[RPBE//rev-vdW-DF2] reaction MoH2Cp2* + O* → MoH2(Cp)* + cyclo[CH(O)CHCHCHCH]* on Mo(110) (remark: a lower minimum lies just before the saddle): activation barrier from the separately adsorbed reactants = 1.04 eV
[RPBE//rev-vdW-DF2] reaction CH3C(O)2CHC(CH2)O* + O* → CH3C(O)2CC(CH2)O* + OH* on the Rh(211) surface: activation barrier from the separately adsorbed reactants = 1.80 eV
[r2SCAN+rVV10//rev-vdW-DF2] cyclo[CCHCH(O)CHCH]_ad + O_ad → cyclo[CCCH(O)CHCH]_ad + OH_ad on the (211) surface of Ir (remark: the same calculation in rev-vdW-DF2 missed its lab check): activation barrier from the separately adsorbed reactants = 1.47 eV
[r2SCAN+rVV10//rev-vdW-DF2] RuOF4_ads + AlH2_ads → RuOF3_ads + AlH2F_ads over Ru(0001) (remark: the same calculation in rev-vdW-DF2 missed its lab check; a lower minimum lies just before the saddle; further bonds break past the saddle; the top lies below the separated reactants or products): activation barrier from the separately adsorbed reactants = -0.57 eV